First-principles data

The point defect Zn_{Al} in niobium trialuminide [I4/mmm, tetragonal] (lowest-energy inequivalent site) was studied in PBEsol on r2SCAN geometries (remark: not checked against measurements), where its Zn impurity formation energy, referenced to bulk Zn and bulk Al equals 0.34 eV.
Fe on C's site in Ti2CN [I41/amd] (an ordered alloy) was studied in r²SCAN (remark: not checked against measurements), where its heat of solution of iron (references: bulk Fe, diamond-phase carbon) equals 5.91 eV.
The point defect Ga_{Si} in dinickel silicide [Pnma, orthorhombic] (Δμ_i ≤ 0 and vacancy E_f ≥ 0 as the only bounds on the rich limits, no limits from other compounds) was studied in optB86b-vdW on r2SCAN geometries (remark: not checked against measurements), where its solution energy of Ga under Ni-rich conditions, relative to bulk Ga equals -1.18 eV and its solution energy of Ga under Si-rich conditions, relative to bulk Ga equals 0.43 eV.
Within PBEsol on r2SCAN geometries, an extra Pt atom in amorphous Al2O3 (charge 0, mean over cells' lowest sites) (remark: not checked against measurements; a learned potential made the glass) is found to have a solution energy relative to bulk Pt of 2.61 eV and a dissolution energy with respect to a free Pt atom of -3.80 eV.
The point defect Ga_{Ir} in iridium monosilicide [Pnma, orthorhombic] (Δμ_i ≤ 0 and vacancy E_f ≥ 0 as the only bounds on the rich limits, no limits from other compounds) was studied in RPBE on r2SCAN geometries (remark: not checked against measurements), where its solution energy of Ga under Ir-rich conditions, relative to bulk Ga equals 1.10 eV and its solution energy of Ga under Si-rich conditions, relative to bulk Ga equals -0.23 eV.
In on Si's site in Pd2Si [P-62m] (the lowest of the inequivalent sites) was studied in optB86b-vdW on r2SCAN geometries (remark: not checked against measurements), where its In impurity formation energy, referenced to bulk In and bulk Si equals 0.62 eV.
Within r²SCAN, the point defect Ca_{Ta} in tantalum hemicarbide [P-3m1, trigonal] (Δμ_i ≤ 0 and vacancy E_f ≥ 0 as the only bounds on the rich limits, no limits from other compounds) (remark: not checked against measurements) is found to have a solution energy of Ca under Ta-rich conditions, relative to bulk Ca of 3.47 eV and a solution energy of Ca under C-rich conditions, relative to bulk Ca of 2.38 eV.
Within PBEsol on r2SCAN geometries, Os on Pt's site in PtAl2 [Fm-3m] (remark: not checked against measurements) is found to have an Os impurity formation energy, referenced to bulk Os and bulk Pt of 2.25 eV.
an extra La atom in amorphous ZrB2 (relaxed from the largest voids, mean over sites) was studied in PBEsol on r2SCAN geometries (remark: not checked against measurements; a learned potential made the glass), where its solution energy relative to bulk La equals 1.84 eV.
Within optB86b-vdW on r2SCAN geometries, the point defect W_{i} in hafnium diboride [P6/mmm, hexagonal] (remark: not checked against measurements; may not be converged with the cell's size; it pushes an atom of B off its site) is found to have a solution energy of W relative to bulk W of 13.39 eV.
Within r2SCAN on r2SCAN+rVV10 geometries, one Ar atom in amorphous La2Si2O7 (at one cell's lowest site, centred 2.89 Å from the nearest atom of the undisturbed glass, closest contact Ar to O 2.99 Å) (remark: not checked against measurements; a learned potential made the glass) is found to have a dissolution energy (referenced to the free gas, negative if favorable) of 0.14 eV.
Within optB86b-vdW on r2SCAN geometries, the point defect In_{i} in molybdenum monocarbide [P-6m2, hexagonal] (remark: not checked against measurements; it pushes an atom of C off its site) is found to have a solution energy of In relative to bulk In of 11.88 eV.
Pt on O's site in IrO2 [P42/mnm] was studied in r²SCAN (remark: not checked against measurements), where its E_sol(Pt) vs. bulk Pt and O2 equals 6.81 eV.
Cl bound to the Ru vacancy in Ru1 Ti1 [Pm-3m, cubic] (Cl with 4 Ti and 1 Ru neighbors, including Ru vacancy formation, chemical potentials from gaseous Cl2 for Cl and the pure element for Ru) was studied in RPBE on rescaled r2SCAN geometries (remark: not checked against measurements), where its solution energy E_sol excluding zero-point energy equals 3.37 eV and its E_sol incl. r2SCAN ZPE equals 3.40 eV.
Interstitial Ti in NiSi2 [Fm-3m] was studied in optB86b-vdW on r2SCAN geometries (remark: not checked against measurements), where its solution energy of Ti relative to bulk Ti equals -0.65 eV.
an extra Ge atom in silicon-rich hydrogenated amorphous silicon nitride (SiN:H) with 13% H (charge +1, Fermi level at mid-gap, mean over cells' lowest sites) was studied in PBEsol on r2SCAN geometries (remark: not checked against measurements; the glass is a bond-switching model; an electronic state is unsure), where its solution energy relative to bulk Ge equals 2.04 eV and its dissolution energy with respect to a free Ge atom equals -2.11 eV.
Within r²SCAN, the point defect Li_{Al} in Al1 N1 Ti2 [P6_3/mmc, hexagonal] (remark: not checked against measurements) is found to have a Li impurity formation energy, referenced to bulk Li and bulk Al of 1.65 eV.
Within PBEsol on r2SCAN geometries, interstitial In in a-SiCN:H with 21 at.% H (net charge +2, Fermi energy at midgap, cell average over ground-state sites) (remark: not checked against measurements; the glass is a bond-switching model; the guest binds to a flaw of the glass in some cells; the glass settled further in some cells; charge or spin leaves the guest in some cells) is found to have a solution energy relative to bulk In of 3.00 eV and a dissolution energy with respect to a free In atom of 0.28 eV.
Within optB86b-vdW on r2SCAN geometries, the point defect Mo_{Si} in rhodium silicide [Pnma, orthorhombic] (Δμ_i ≤ 0 and vacancy E_f ≥ 0 as the only bounds on the rich limits, no limits from other compounds) (remark: not checked against measurements) is found to have a solution energy of Mo under Rh-rich conditions, relative to bulk Mo of 1.85 eV and a solution energy of Mo under Si-rich conditions, relative to bulk Mo of 3.42 eV.
The point defect Cd_{i} in Al1 C1 Ti2 [P6_3/mmc, hexagonal] was studied in PBEsol on r2SCAN geometries (remark: not checked against measurements; it pushes an atom of Al off its site), where its solution energy of Cd relative to bulk Cd equals 1.52 eV.
Within DD-PBE0 on r2SCAN geometries, one additional Mo atom in a low-density amorphous SiO2 network (charge 0 e, most stable site in each amorphous cell, cell-averaged) (remark: not checked against measurements; the glass is a bond-switching model) is found to have a dissolution energy with respect to a free Mo atom of -0.34 eV.
Within PBE0-D3(BJ) on r2SCAN+rVV10 geometries, one H2 molecule in glassy LaAlO3 (most stable location in one simulation box, center-to-nearest-atom distance in undisturbed glass: 2.44 Å, shortest contact: H···O 2.28 Å) (remark: not checked against measurements; a learned potential made the glass; a structure isn't fully relaxed) is found to have a dissolution energy (referenced to the free gas, negative if favorable) of -0.08 eV.
an Mo atom inserted into amorphous SrTiO3 (net charge +1, Fermi energy at midgap, cell average over ground-state sites) was studied in DD-PBE0 on r2SCAN geometries (remark: not checked against measurements; a learned potential made the glass), where its dissolution energy with respect to a free Mo atom equals -3.62 eV.
The point defect Rh_{N} in tungsten mononitride [Pm-3m, cubic] (Δμ_i ≤ 0 and vacancy E_f ≥ 0 as the only bounds on the rich limits, no limits from other compounds) was studied in PBEsol on r2SCAN geometries (remark: not checked against measurements), where its solution energy of Rh under W-rich conditions, relative to bulk Rh equals 2.73 eV and its solution energy of Rh under N-rich conditions, relative to bulk Rh equals 3.82 eV.